Calculated properties

MgCdS2 in Pm was studied in BLYP, where its theoretical energy gap equals 1.3 eV.